First-principles data

Q: What does MACE-MPA-0+D3(BJ) (machine-learned potential) give for CuInBr4 [C2/m]?
A: The formation energy from the elements is -0.86 eV/atom.

Task: estimate the PET-OMat-S (machine-learned potential) result for Ba₂ClP [#166] ([11̄00] axis strained by +4.5%, remaining dimensions unchanged).
Answer: E_strain 11.47 meV per atom and tension-positive uniaxial stress 2.195 GPa

Q: What does DFT (PBE) give for GaAlP2 [P3m1] (at 1.5 GPa)?
A: The mean atomic volume is 20.5 Å^3/atom.

Q: What does PBE+U give for Gd₄IrNi₆Si₆ [#229]?
A: The unit cell dimension a is 8.107 Å.

Task: estimate the SevenNet-0 (machine-learned potential) result for YPbPS [P4/mmm] (remark: without LO-TO splitting).
Answer: highest Γ-point phonon frequency 205 cm-1

Q: What does DFT (LDA) give for CdH₂O₂ [#164] (under biaxial strain of -1% in the (0001) plane)?
A: The E_strain is 0.945 meV per atom and the mean in-plane stress σ_∥ (positive = tensile) is -1.653 GPa.

Task: estimate the revTPSS result for HfNbTi2O8 [P422] (remark: doubtful: it includes the strain energy of another functional's geometry).
Answer: formation energy from the elements -2.90 eV/atom

Task: estimate the DFT (r2SCAN) result for BrCa₂N [#166] (under biaxial strain of +2.25% in the (0001) plane).
Answer: computed energy gap 2.78 eV